With SevenNet-0+D3(BJ) (machine-learned potential), we obtain for a (11-20)-oriented surface of ScInAlN3 [P3m1] (thickness t = 4.7 Å) a γ_surf of 2.38 J/m². With rigid-ion Morse (force field), we obtain for the (0001) surface of ilmenite-type ZnSnO3 [R-3] (14.0 Å film) a γ_surf of 0.87 J/m². Calculations on a (100)-oriented surface of FeCoNi [Imm2] (thickness t = 3.7 Å) with PBE yield a γ_surf of 2.29 J/m². Calculations on a (001)-oriented surface of NaCl-type SnSe (thickness t = 17.8 Å) with PBEsol yield a γ_surf of 0.23 J/m². Calculations on a (100)-oriented surface of WTiSi2 [Imm2] (thickness t = 9.3 Å) with MACE-MPA-0 (machine-learned potential) yield a γ_surf of 2.13 J/m². With PBEsol, we obtain for a (111)-oriented surface of L12 PtNi3 (thickness t = 6.3 Å) (remark: doubtful: it includes the strain energy of another functional's geometry) a γ_surf of 2.16 J/m². Calculations on a (11-20)-oriented surface of Zr2IrAuSn2 [R3m] (thickness t = 6.8 Å) with PET-MAD-S 1.6+D3(BJ) (machine-learned potential) yield a γ_surf of 1.97 J/m². With optB88-vdW, we obtain for a (100)-oriented surface of HfTi5N6 [C2/m] (thickness t = 13.6 Å) (remark: doubtful: it includes the strain energy of another functional's geometry) a γ_surf of 3.09 J/m². Calculations on a (100)-oriented surface of HfO2 [Pca21] (thickness t = 10.4 Å) with AM05 (remark: doubtful: it includes the strain energy of another functional's geometry) yield a γ_surf of 1.51 J/m². With EAM (force field), we obtain for a (100)-oriented surface of TaW2 [Fmmm] (thickness t = 8.0 Å) a γ_surf of 2.75 J/m². With PBEsol, we obtain for a (010)-oriented surface of NbW [Cmmm] (thickness t = 9.0 Å) (remark: doubtful: it includes the strain energy of another functional's geometry) a γ_surf of 2.90 J/m². Calculations on the (100) surface of HfTiGeSi3 [C2] (8.6 Å film) with r2SCAN yield a γ_surf of 1.64 J/m². With PET-OMAD-S (machine-learned potential), we obtain for the (010) surface of Sc2InAlN4 [C2/m] (7.9 Å film) a γ_surf of 2.29 J/m². Calculations on the (11-20) surface of Ga2NAs [P3m1] (7.1 Å film) with PBEsol+D3(BJ) (remark: doubtful: it includes the strain energy of another functional's geometry) yield a γ_surf of 0.61 J/m². Calculations on the (11-20) surface of rhombohedral LaGaO3 [R-3c] (8.3 Å film) with PBEsol yield a γ_surf of 1.08 J/m². With spline MEAM (force field), we obtain for a (111)-oriented surface of body-centered cubic Mo (thickness t = 8.2 Å) a γ_surf of 3.22 J/m². Experimentally, Mo (Im-3m) has a mean surface energy of 2.6 J/m².